{"compound": "CaBe2Ge2", "space_group": "Cmme", "system": "Ga substituting for Ge (5-fold site), 1 in 12", "method": "GGA-PBEsol", "unit-cell parameter a [Å]": 5.622, "lattice parameter b [Å]": 5.644, "cell parameter along the c axis [Å]": 9.877, "avg. dopant–NN distance (5 neighbors) [Å]": 2.379, "volumetric strain based on volume per atom [%]": 0.066}
{"compound": "MgCd4ZnS6", "space_group": "P3m1", "system": "Hg substituting for Cd (site 3 of 4), 1 in 16", "method": "GGA-PBEsol", "unit-cell parameter a [Å]": 4.047, "cell parameter along the c axis [Å]": 19.89, "avg. dopant–NN distance (4 neighbors) [Å]": 2.530, "volumetric strain based on volume per atom [%]": 0.117}
{"compound": "tantalum carbide (TaC)", "space_group": "I4/mmm", "system": "substitutional N on the C site, doped at 1 in 16, biaxially strained by -1.6% in the (001) plane", "method": "GGA-PBE", "unit-cell parameter a [Å]": 3.116, "cell parameter along the c axis [Å]": 4.491, "avg. dopant–NN distance (6 neighbors) [Å]": 2.277, "volumetric strain based on volume per atom [%]": -0.041}
{"compound": "phenacite-type germanium nitride", "system": "substitutional S on the N site (site 2 of 2), on 1 of 16 sublattice sites", "method": "GGA-PBE", "unit-cell parameter a [Å]": 8.308, "cell parameter along the c axis [Å]": 3.198, "avg. dopant–NN distance (3 neighbors) [Å]": 2.327, "volumetric strain based on volume per atom [%]": 4.746}